DFT results

Within HSE06, Ba2AcLaO4I2 (Pm) (Amm2 order with 76% unlike pairs) is found to have an E − E(Amm2 order, 53% unlike pairs) of -11.37 meV atom⁻¹.